Computed values

- FeNi2W (#123): r²SCAN+rVV10 density of states within about 0.4 eV of the Fermi level 0.741 states/eV per atom
- TiCrAlC (P-6m2), (11-20) surface, 7.3 Å film: r2SCAN (remark: doubtful) net moment 0.3 μB per atom
- LaY2Sc3O9 (#1), substitutional Ca impurity at the Y site (site 1 of 2), 1 out of 4: AM05 (remark: doubtful: it includes the strain energy of another functional's geometry) substitution energy 3.5 eV
- HfZr3Ni6 (Cm): PET-OMat-S (machine-learned potential) energy of formation -0.4 eV per atom
- SrMg7Al5 (#8), neutral Mg vacancy (next to 5 Al, 5 Mg and 2 Sr), 26-atom host supercell: rSCAN density of states within about 0.4 eV of the Fermi level 0.387 states/eV per atom
- Ta2Mo3(101) (#123), 12.5 Å slab: r2SCAN surface energy 3.5 J/m²
- InAl2P2Sb (#44): r²SCAN+D3(BJ)-ATM theoretical smallest direct gap 0.976 eV
- pyrite-type magnesium dioxide, substitutional Y impurity at the Mg site, 1 out of 16: r2SCAN net spin moment of the cell 1 μB, largest spin moment on one atom 0.076 μB
- YPd2Sn(10-10) (#194), 3.9 Å slab: HISS work function 3.5 eV
- wolframite-type magnesium molybdate(110) (#13), 10.9 Å slab: HSE06 mean distance to the nearest neighbour 1.817 Å, distance between the film's outermost nuclei 11.21 Å, shortest distance between two atoms 1.714 Å
- Au3InSnBi (R3), neutral Sn vacancy, 24-atom cell: r2SCAN density of states within about 0.4 eV of the Fermi level 0.377 states/eV per atom
- H2CuSe2O6 (#14), substitutional Al impurity at the Cu site, 1 out of 4: vdW-DF-cx (remark: not the ground state) net spin moment of the cell 2 μB, largest spin moment on one atom 0.454 μB
- Y4Rh2Au (R-3m), (10-11) surface, 4.1 Å film: r2SCAN work function 2.4 eV
- CaAl2Te4 (#66), substitutional As impurity at the Te site (site 2 of 2), 1 out of 16: HSE06 theoretical widest gap near the Fermi level 1.948 eV, theoretical gap between filled and empty levels 0.000 eV
- TaAl7 (#225), neutral Al vacancy (next to 12 Al), Al-rich limit, 64-atom supercell: SG4 (remark: doubtful) defect formation energy 0.1 eV
- Gd2AgZn (P4/mmm), (110) surface, 10.1 Å film: HISS work function 3.3 eV
- RuB (P-6m2), Bi substituting for Ru, 1 in 18: HSE06 substitution energy 7.0 eV
- Cu3O2F2(010) (#14), 9.0 Å slab: r2SCAN (remark: doubtful: two programs disagree under PBEsol) net moment 0.4 μB per atom
- CuAl4 (#139): r2SCAN density of states within about 0.4 eV of the Fermi level 0.320 states/eV per atom
- LaAu4Ga3 (#123), neutral Ga-on-Au antisite, 32-atom host supercell: HSE06 density of states within about 0.4 eV of the Fermi level 0.357 states/eV per atom
- ordered Cd0.8Zn0.2S0.8Te0.2 (#5): PBEsol volume 25 Å³ per atom
- lithium manganese dioxide (LiMnO2) (#70), neutral O interstitial, 32-atom simulation cell, with respect to the elemental phases: PBEsol defect formation energy 1.9 eV
- Rb2AgTaS4(010) (#70), 6.8 Å slab: PBEsol electron affinity 2.4 eV
- MgY2F8 (C2/m), (010) surface, 10.5 Å film: vdW-DF-cx ionization potential 8.2 eV